Simulation summary

Au2Si4Y3Zn2 (Immm) | r2SCAN | volume per atom: 19 Å^3/atom
Ba2HfNpO6 (C2/m) | r²SCAN+U | volume per atom: 16 Å^3/atom
Au2Dy2Sn (P42/mnm) | r2SCAN | volume per atom: 23 Å^3/atom
BCoV (Cmcm) | r2SCAN | volume per atom: 10 Å^3/atom
Tl2PbGeCl6 (C2/m) | r²SCAN+rVV10 | volume per atom: 30 Å^3/atom
Co6Ga6Sc (Immm) | r2SCAN | volume per atom: 13 Å^3/atom
Au4In3Sn (I4/mmm) | r2SCAN | volume per atom: 23 Å^3/atom
Pd2ZnAl4 (P4/mmm) | r2SCAN | volume per atom: 16 Å^3/atom
Y5Te8 (C2/m) | r²SCAN+rVV10 | volume per atom: 36 Å^3/atom
Cu3Ge4La2Rh (P-4m2) | r2SCAN | volume per atom: 18 Å^3/atom
Ca2Mg3Pd4 (Cmce) | r2SCAN | volume per atom: 20 Å^3/atom
BaCu6SeTe6 (P2) | r2SCAN | volume per atom: 24 Å^3/atom
Cr2K3NpS6 (C2/m) | r2SCAN | volume per atom: 23 Å^3/atom
Ca2Si3Zn6 (P-62m) | r2SCAN | volume per atom: 18 Å^3/atom
C11H16ClN5O2 (Cc) | r²SCAN+rVV10 | volume per atom: 9 Å^3/atom
Au9Ca3Pd2 (Immm) | r2SCAN | volume per atom: 20 Å^3/atom